Simulation summary

crystal, space group, case, theory, remark, result
Ga7AlAs8, F-43m, "interstitial Ga, in the growth that favours it most", r2SCAN with HSE06 band edges, -, formation energy with Fermi level at valence band top (charge +2) 2.05 eV; formation energy with Fermi level at valence band top (charge +1) 1.87 eV; formation energy with Fermi level at valence band top (charge 0) 3.32 eV
orthorhombic Al2Ga3P3S3, "Pmm2, no. 25", "phosphorus vacancy (V_P), growth environment most conducive to this defect, lattice site 1c (0.5, 0, 0.74)", r2SCAN with HSE06 band edges, further charges may be stable, formation energy with Fermi level at valence band top (charge -3) 8.33 eV